DFT results

Within TASK, V_O with H and F added, near the amorphous HfO2/amorphous SiO2 interface (0.3 Å into the amorphous HfO2 from interface 1) (remark: one site in one model; a metastable level in HSE06; the same calculation in HSE06 missed its lab check) is found to have an Et − Ev (+2/+1), a-HfO2 of 4.13 eV and an Et − Ev (-1/-2), a-HfO2 of 3.93 eV.
Within DFT (r2SCAN), interstitial O near the interface of amorphous HfO2 on amorphous Al2O3 (1.8 Å into the amorphous HfO2 from interface 1, bonded to 2 Al + 1 O at charge +2, bonded to 4 Al at charge -2) (remark: one site in one model; a metastable level in HSE06; the glass itself may hold the carrier; the defect moves or rebonds away from this site; its depth differs with its charge; the same calculation in HSE06 missed its lab check) is found to have an Et − Ev (+2/+1), a-HfO2 of 0.02 eV.